Calculations on Na3Ti2Si2O8(PO4) [Cc, no. 9] with r2SCAN meta-GGA yield a G of 59 GPa and a modulus of elasticity of 149 GPa. Calculations on GeSi2O6 [C2, no. 5] with r2SCAN meta-GGA yield a G of 38 GPa and a modulus of elasticity of 88 GPa. Calculations on Ac2Ge2O7 [Cmc21, no. 36] with r2SCAN meta-GGA yield a G of 68 GPa and a modulus of elasticity of 173 GPa. With r2SCAN meta-GGA, we obtain for NaInO2 [R-3m] a G of 64 GPa and a modulus of elasticity of 159 GPa. With r2SCAN meta-GGA, we obtain for LuRu2In [Fm-3m, no. 225] a G of 63 GPa and a modulus of elasticity of 166 GPa. With r2SCAN meta-GGA, we obtain for Zn3GaRhO6 [R3m, no. 160] a G of 56 GPa and a modulus of elasticity of 152 GPa. Calculations on antiperovskite Ba3SnO [Pm-3m] with r2SCAN meta-GGA yield a G of 28 GPa and a modulus of elasticity of 68 GPa. Calculations on La2CoGaO6 [R-3, no. 148] with r2SCAN+U yield a G of 74 GPa and a modulus of elasticity of 196 GPa. Calculations on LiMgAlH6 [P321, no. 150] with r2SCAN meta-GGA yield a G of 35 GPa and a modulus of elasticity of 84 GPa. Calculations on BaNiF5 [C2/m] with r2SCAN+U yield a G of 29 GPa and a modulus of elasticity of 74 GPa.